Calculated properties

HISS predicts that the C_O-Va_O complex in monoclinic Ga2O3 (3-fold Ga-coordinated O site (mean distance 1.91 Å) and 4-fold Ga-coordinated O site (mean distance 2.01 Å), total magnetic moment 0 μB for q = 0 and 1 μB for q = -1) (remark: one charge is never the lowest (negative U); the host also self-traps holes; such values missed their lab check) has a vertical photoluminescence energy for hole capture at charge -1 of 2.72 eV.
r2SCAN predicts that the S_N-Va_Ga complex in wurtzite GaN [P63mc] (net spin moment: 1 μB for charge -1, 0 μB for charge -2) (remark: such energies were too low in their lab check) has an Eem^vert (e⁻ capture, initial q = -1) of 0.44 eV, an optical ionization energy (vertical) for electron detrapping from charge -2 of 1.31 eV, a vertical photoluminescence energy for hole capture at charge -2 of 1.05 eV and a vertical excitation energy from the VBM to the defect level, initial charge state -1 of 1.93 eV.
r2SCAN predicts that the Ca_Al-H_i complex in wurtzite AlN (net spin moment: 1 μB for charge +1, 0 μB for charge 0) (remark: such energies were too low in their lab check) has an Eem^vert (e⁻ capture, initial q = +1) of 4.15 eV and a vertical excitation energy from the VBM to the defect level, initial charge state +1 of 0.75 eV.
HSE06 gives the C_O-Va_O complex in monoclinic HfO2 [P21/c] (at O sites with 4 Hf neighbors (average 2.20 Å) and 3 Hf neighbors (average 2.08 Å), spin moment 0 μB in the +2 charge state and 1 μB in the +1 charge state, with the +2 charge state in a metastable structure) (remark: one charge is never the lowest (negative U); a lower electronic state was found; such energies were too low in their lab check) an Eem^vert (e⁻ capture, initial q = +2) of 0.58 eV and an optical ionization energy (vertical) for electron detrapping from charge +1 of 5.34 eV.
HISS predicts that a Sn_Y center in cubic Y2O3 (at the Y site with 6 O neighbors (average distance 2.28 Å), spin moment 0 μB in the +1 charge state and 1 μB in the 0 charge state) (remark: one charge is never the lowest (negative U); the host also self-traps holes; such values missed their lab check) has a vertical photoluminescence energy for hole capture at charge 0 of 3.59 eV.
HSE06 predicts that the Al_Si-As_Si complex in quartz (SiO2) [P3221] (net spin moment: 1 μB for charge -1, 0 μB for charge -2) (remark: one charge is never the lowest (negative U); the pair isn't bound at some charges; such energies were too low in their lab check) has an Eem^vert (e⁻ capture, initial q = -1) of 0.55 eV, an optical ionization energy (vertical) for electron detrapping from charge -2 of 4.03 eV, a vertical photoluminescence energy for hole capture at charge -2 of 3.80 eV and a vertical excitation energy from the VBM to the defect level, initial charge state -1 of 7.27 eV.
HSE06 gives the Ge_Si-S_Si complex in Si-I (net spin moment: 1 μB for charge +1, 0 μB for charge 0) (remark: such energies were too low in their lab check) an Eem^vert (e⁻ capture, initial q = +1) of 0.14 eV, an optical ionization energy (vertical) for electron detrapping from charge 0 of 0.21 eV, a vertical photoluminescence energy for hole capture at charge 0 of 0.93 eV and a vertical excitation energy from the VBM to the defect level, initial charge state +1 of 1.00 eV.
r2SCAN gives a Ge_La center in hexagonal La2O3 (net spin moment: 1 μB for charge -2, 0 μB for charge -3) (remark: one charge is never the lowest (negative U); it has rearranged away from the named sites; the host also self-traps holes; such energies were too low in their lab check) a vertical photoluminescence energy for hole capture at charge -3 of 2.62 eV.
DD-r2SCAN predicts that a P_O center in wurtzite ZnO (net spin moment: 1 μB for charge 0, 0 μB for charge -1) (remark: such values missed their lab check) has an Eem^vert (e⁻ capture, initial q = 0) of 0.43 eV, an optical ionization energy (vertical) for electron detrapping from charge -1 of 1.75 eV, a vertical photoluminescence energy for hole capture at charge -1 of 1.60 eV and a vertical excitation energy from the VBM to the defect level, initial charge state 0 of 2.92 eV.
HSE06 gives the C_Si-Cl_C complex in 4H-SiC (at the hexagonal C site and the quasi-cubic Si site, total magnetic moment 1 μB (charge +2) and 0 μB (charge +1), metastable state of charge +2) (remark: such energies were too low in their lab check) an Eem^vert (e⁻ capture, initial q = +2) of 0.75 eV, an optical ionization energy (vertical) for electron detrapping from charge +1 of 1.83 eV, a vertical photoluminescence energy for hole capture at charge +1 of 1.31 eV and a vertical excitation energy from the VBM to the defect level, initial charge state +2 of 2.39 eV.
HSE06 predicts that an As_O center in bixbyite In2O3 (net spin moment: 1 μB for charge +2, 0 μB for charge +1) (remark: it has rearranged away from the named sites; one charge is never the lowest (negative U); such energies were too low in their lab check) has an Eem^vert (e⁻ capture, initial q = +2) of 0.29 eV and an optical ionization energy (vertical) for electron detrapping from charge +1 of 1.85 eV.
HISS gives a N_O center in anatase TiO2 [I41/amd] (total spin moment of 1 μB in the +2 charge state and 0 μB in the +1 charge state, with a metastable structure in the +1 charge state) (remark: one charge is never the lowest (negative U); it has rearranged away from the named sites; a lower electronic state was found; the host also self-traps holes; such values missed their lab check) a vertical photoluminescence energy for hole capture at charge +1 of 1.99 eV.
HISS gives a La_Zr center in zircon-type ZrSiO4 (net spin moment: 1 μB for charge 0, 0 μB for charge -1) (remark: such values missed their lab check) an Eem^vert (e⁻ capture, initial q = 0) of 4.68 eV and a vertical excitation energy from the VBM to the defect level, initial charge state 0 of 2.73 eV.
r2SCAN predicts that an As_O center in α-Al2O3 (total spin moment of 0 μB in the +3 charge state and 1 μB in the +2 charge state, with a metastable structure in the +3 charge state) (remark: it has rearranged away from the named sites; one charge is never the lowest (negative U); such energies were too low in their lab check) has an Eem^vert (e⁻ capture, initial q = +3) of 2.85 eV, an optical ionization energy (vertical) for electron detrapping from charge +2 of 6.82 eV, a vertical photoluminescence energy for hole capture at charge +2 of 0.33 eV and a vertical excitation energy from the VBM to the defect level, initial charge state +3 of 4.30 eV.
DD-r2SCAN predicts that F on O's site next to interstitial H in HfZrO4 [Pc] (on the O site with 1 Hf + 2 Zr neighbours at a mean 2.11 Å, net spin 1 μB at charge -1 and 0 μB at charge -2) (remark: one charge is never the lowest (negative U); the host also self-traps holes; such values missed their lab check) has a vertical photoluminescence energy for hole capture at charge -2 of 4.08 eV.
HISS gives the O_i-O_i complex in β-Si3N4 (total spin moment of 0 μB in the 0 charge state and 1 μB in the -1 charge state, with a metastable structure in the -1 charge state) (remark: a lower electronic state was found; such values missed their lab check) an Eem^vert (e⁻ capture, initial q = 0) of 2.67 eV, an optical ionization energy (vertical) for electron detrapping from charge -1 of 5.58 eV, a vertical photoluminescence energy for hole capture at charge -1 of 1.04 eV and a vertical excitation energy from the VBM to the defect level, initial charge state 0 of 3.96 eV.